* Hf3Co4Ge2Si2 (space group Immm): r²SCAN magnetization M 0.18 μ_B/atom
* K₂Sn₂Se₅ (space group C2/c): r2SCAN+rVV10 magnetization M 0.00 μ_B/atom
* NaMo₂(P₂O₇)₂ (space group P1): r2SCAN+U (remark: the magnetic order is undecided) magnetization M 0.24 μ_B/atom
* HfAu₄ (space group I4/m): r²SCAN magnetization M 0.00 μ_B/atom